ZB indium(III) phosphide, diffusion of interstitial La, path: the lowest for long-range travel, charge +3 by GGA-PBEsol (remark: a rival form or path lies close; the same calculation in r2SCAN missed its lab check) => migration volume (positive if pressure raises the barrier) -7.2 Å³, slope of the migration barrier with tensile biaxial strain in the (001) plane (minimum over orientations) -1 meV/%, slope of the migration barrier with tensile biaxial strain in the (001) plane (maximum over orientations) 40 meV/%, slope of the migration barrier with tensile strain under uniaxial stress along [110] (minimum over orientations) -11 meV/%, slope of the migration barrier with tensile strain under uniaxial stress along [110] (maximum over orientations) 31 meV/%
zincblende gallium(III) arsenide, diffusion of interstitial Cr, path: the lowest for long-range travel, charge +1 by HSE (remark: the same calculation in r2SCAN missed its lab check) => migration volume (positive if pressure raises the barrier) 5.1 Å³, slope of the migration barrier with tensile biaxial strain in the (001) plane -27 meV/%, slope of the migration barrier with tensile strain under uniaxial stress along [110] (minimum over orientations) -25 meV/%, slope of the migration barrier with tensile strain under uniaxial stress along [110] (maximum over orientations) -1 meV/%
cubic magnesia (Fm-3m), N–vacancy pair moving on the O sublattice, path: the lowest for long-range travel, charge -1 by GGA-PBEsol (remark: a rival form or path lies close; not checked against measurements) => migration volume (positive if pressure raises the barrier) 9.6 Å³, slope of the migration barrier with tensile biaxial strain in the (001) plane (minimum over orientations) -227 meV/%, slope of the migration barrier with tensile biaxial strain in the (001) plane (maximum over orientations) -81 meV/%, slope of the migration barrier with tensile strain under uniaxial stress along [110] (minimum over orientations) -201 meV/%, slope of the migration barrier with tensile strain under uniaxial stress along [110] (maximum over orientations) -13 meV/%
Ta (Im-3m), In migration by the vacancy mechanism, path: the lowest for long-range travel, on Ta's site, paired with a vacancy of Ta by GGA-PBEsol (remark: a rival form or path lies close; this method missed its lab check) => migration volume (positive if pressure raises the barrier) 0.3 Å³, slope of the migration barrier with tensile biaxial strain in the (110) plane (minimum over orientations) -65 meV/%, slope of the migration barrier with tensile biaxial strain in the (110) plane (maximum over orientations) 41 meV/%, slope of the migration barrier with tensile strain under uniaxial stress along [100] (minimum over orientations) -14 meV/%, slope of the migration barrier with tensile strain under uniaxial stress along [100] (maximum over orientations) 6 meV/%
Ni (Fm-3m), Zn migration by the vacancy mechanism, path: the lowest for long-range travel, on Ni's site, paired with a vacancy of Ni by GGA-PBEsol (remark: the same calculation in RPBE missed its lab check) => migration volume (positive if pressure raises the barrier) 1.6 Å³, slope of the migration barrier with tensile biaxial strain in the (111) plane (minimum over orientations) -33 meV/%, slope of the migration barrier with tensile biaxial strain in the (111) plane (maximum over orientations) -31 meV/%, slope of the migration barrier with tensile strain under uniaxial stress along [100] (minimum over orientations) -87 meV/%, slope of the migration barrier with tensile strain under uniaxial stress along [100] (maximum over orientations) 42 meV/%
θ-aluminum oxide, Sc–vacancy pair moving on the Al sublattice, path: the lowest for long-range travel along one line, charge -3 by r²SCAN (remark: a rival form or path lies close; not checked against measurements) => migration volume (positive if pressure raises the barrier) 0.6 Å³, slope of the migration barrier with tensile biaxial strain in the (001) plane -29 meV/%, slope of the migration barrier with tensile strain under uniaxial stress along [100] 69 meV/%
cubic Y2O3 (Ia-3), Cl migration by the vacancy mechanism, path: the lowest for long-range travel, on O's site, paired with a vacancy of O, charge +1 by r²SCAN (remark: a change of spin could lower the barrier; a rival form or path lies close; not checked against measurements) => migration volume (positive if pressure raises the barrier) 1.5 Å³, slope of the migration barrier with tensile biaxial strain in the (001) plane (minimum over orientations) -84 meV/%, slope of the migration barrier with tensile biaxial strain in the (001) plane (maximum over orientations) 57 meV/%, slope of the migration barrier with tensile strain under uniaxial stress along [110] (minimum over orientations) -96 meV/%, slope of the migration barrier with tensile strain under uniaxial stress along [110] (maximum over orientations) 86 meV/%
body-centered cubic niobium metal, Cr–vacancy pair moving on the Nb sublattice, path: the lowest for long-range travel by GGA-PBEsol (remark: an unconfirmed saddle; this method missed its lab check) => migration volume (positive if pressure raises the barrier) 2.9 Å³
Ag (Fm-3m), Mo migration by the vacancy mechanism, path: the lowest for long-range travel, on Ag's site, paired with a vacancy of Ag by RPBE (remark: a rival form or path lies close; the same calculation in PBEsol missed its lab check) => migration volume (positive if pressure raises the barrier) 3.2 Å³, slope of the migration barrier with tensile biaxial strain in the (111) plane (minimum over orientations) -31 meV/%, slope of the migration barrier with tensile biaxial strain in the (111) plane (maximum over orientations) -3 meV/%, slope of the migration barrier with tensile strain under uniaxial stress along [100] (minimum over orientations) -51 meV/%, slope of the migration barrier with tensile strain under uniaxial stress along [100] (maximum over orientations) 22 meV/%
rocksalt titanium mononitride, Mn–vacancy pair moving on the Ti sublattice, path: the lowest for long-range travel by r²SCAN (remark: a rival form or path lies close; not checked against measurements) => migration volume (positive if pressure raises the barrier) 6.2 Å³, slope of the migration barrier with tensile biaxial strain in the (001) plane (minimum over orientations) -196 meV/%, slope of the migration barrier with tensile biaxial strain in the (001) plane (maximum over orientations) -170 meV/%, slope of the migration barrier with tensile strain under uniaxial stress along [100] (minimum over orientations) -80 meV/%, slope of the migration barrier with tensile strain under uniaxial stress along [100] (maximum over orientations) -59 meV/%
Cu2O (Pn-3m), S migration by the interstitial mechanism, path: the lowest for long-range travel, charge 0 by r²SCAN (remark: a rival form or path lies close; an unconfirmed saddle; depends on the cell's size; not checked against measurements) => migration volume (positive if pressure raises the barrier) -12.3 Å³
C-type scandia, diffusion of interstitial K, path: the lowest for long-range travel, charge +1 by r²SCAN (remark: a rival form or path lies close; not checked against measurements) => migration volume (positive if pressure raises the barrier) 5.5 Å³, slope of the migration barrier with tensile biaxial strain in the (001) plane (minimum over orientations) -173 meV/%, slope of the migration barrier with tensile biaxial strain in the (001) plane (maximum over orientations) 15 meV/%, slope of the migration barrier with tensile strain under uniaxial stress along [110] (minimum over orientations) -93 meV/%, slope of the migration barrier with tensile strain under uniaxial stress along [110] (maximum over orientations) 36 meV/%
α-quartz germania, diffusion of interstitial Br, path: the lowest for long-range travel along one line, charge -1 by r²SCAN (remark: a rival form or path lies close; not checked against measurements) => migration volume (positive if pressure raises the barrier) 10.0 Å³, slope of the migration barrier with tensile biaxial strain in the (001) plane -51 meV/%, slope of the migration barrier with tensile strain under uniaxial stress along [100] (minimum over orientations) -50 meV/%, slope of the migration barrier with tensile strain under uniaxial stress along [100] (maximum over orientations) 4 meV/%